Formula  Case  Theory  Remark  Result
SiF2 adsorbed on fluorinated α-Al2O3(0001), with 15.3 bridging F per nm²  coverage 0.73 per nm², intact  RPBE-D3//r2SCAN+rVV10  not checked against measurements  adsorption energy E_ads (negative = exothermic) -0.22 eV
atomic F adsorbed on Si(100)-(2×1), with one Br on each dimer atom  coverage 0.85 per nm²  r2SCAN+rVV10  not checked against measurements; a bond of the surface opens  adsorption energy E_ads (negative = exothermic) -3.66 eV; adsorption energy with respect to 1/2 F₂(g) -2.80 eV
SiCl₂ on clean Cu(111)  coverage 1.14 per nm², intact  rev-vdW-DF2  the same calculation in r2SCAN+rVV10 missed its lab check; at best metastable, as a reacted form is lower in r2SCAN+rVV10  adsorption energy E_ads (negative = exothermic) -1.88 eV
N2H4 adsorbed on Ir(111) precovered with 1.9 (MeCp) per nm²  1.61 nm² cell  rev-vdW-DF2  this method missed its lab check on clean surfaces  E_ads (negative if bound) -1.24 eV
SF₆ on clean MgO(100)  coverage 0.71 per nm², intact  ωB97M-V//r2SCAN+rVV10  not checked against measurements  adsorption energy E_ads (negative = exothermic) -0.26 eV
HfCp2Me2 adsorbed on amorphous Si3N4 with 4.3 NH2 and 4.3 NH per nm²  coverage 0.86 per nm², intact  RPBE-D3//r2SCAN+rVV10  not checked against measurements; one small patch, and a learned potential made the glass; the surface is metastable, as it has a lower form  adsorption energy E_ads (negative = exothermic) -0.83 eV
HfCp(NMe2)3 adsorbed on hydroxylated anatase TiO2(001), with 4.7 terminal OH per nm²  coverage 0.78 per nm², intact  r2SCAN+rVV10  not checked against measurements; the real surface's reconstruction is left out; at best metastable, as a reacted form is lower in r2SCAN+rVV10  adsorption energy E_ads (negative = exothermic) -1.00 eV
pyridine adsorbed on bare NiAl(110)  coverage 1.08 per nm², intact  rev-vdW-DF2  the same calculation in r2SCAN+rVV10 missed its lab check  adsorption energy E_ads (negative = exothermic) -1.04 eV
dried amorphous SiO₂ with strained, exposed Si sites, 1.4 free OH/nm² and adsorbed Cl₂  coverage 0.69 per nm², intact  RPBE-D3//r2SCAN+rVV10  the same calculation in r2SCAN+rVV10 missed its lab check; one small patch, and a learned potential made the glass; the surface is metastable, as it has a lower form  adsorption energy E_ads (negative = exothermic) -0.31 eV
AlMe2Cl adsorbed on hydroxylated hexagonal La2O3(0001), with 10.0 OH per nm²  coverage 0.83 per nm², intact  ωB97M-V//r2SCAN+rVV10  not checked against measurements; one of several forms of this termination; counts from the monomer, though the vapour can be largely dimers; the surface is metastable, as it has a lower form  adsorption energy E_ads (negative = exothermic) -2.80 eV
HF on the Ge(100)-(2×1):Cl surface, one Cl on every dimer atom  coverage 0.78 per nm², intact  RPA@PBEsol//r2SCAN+rVV10  not checked against measurements  adsorption energy E_ads (negative = exothermic) -0.26 eV
SiH₄ adsorbed on Mo(110) already carrying 10.7 F adatoms per square nanometre  1.12 nm² cell  optB88-vdW//rev-vdW-DF2  the same calculation in rev-vdW-DF2 missed its lab check on clean surfaces; the layer rearranges into a higher form than its reference, and a lower one may exist; an adsorbed state may be short-lived; it may split as it lands; the layer has a lower arrangement that the search missed  E_ads (negative if bound) -1.15 eV; ΔΔE_ads vs. clean surface (positive = weaker binding) 1.12 eV
RuO₃ adsorbed on Ru(0001) already carrying 5.9 I adatoms per square nanometre  1.02 nm² cell  optB88-vdW//rev-vdW-DF2  the same calculation in rev-vdW-DF2 missed its lab check on clean surfaces  E_ads (negative if bound) -2.92 eV; ΔΔE_ads vs. clean surface (positive = weaker binding) 1.96 eV
AlEt3 adsorbed on fluorinated monoclinic HfO2(001), with 7.6 bridging F per nm²  coverage 0.95 per nm², intact  ωB97M-V//r2SCAN+rVV10  not checked against measurements; one of several forms of this termination; counts from the monomer, though the vapour can be largely dimers; the surface is metastable, as it has a lower form  adsorption energy E_ads (negative = exothermic) -2.13 eV
surface-bound H₂O on aluminum-terminated Al₃Ta(110)  -  RPBE//rev-vdW-DF2  the same calculation in rev-vdW-DF2 missed its lab check  E_ads (negative if bound) -0.26 eV
Cl adatom on freestanding monolayer MoS₂  coverage 0.72 per nm²  rev-vdW-DF2//r2SCAN+rVV10  not checked against measurements  adsorption energy E_ads (negative = exothermic) -0.98 eV; adsorption energy with respect to 1/2 Cl₂(g) 0.44 eV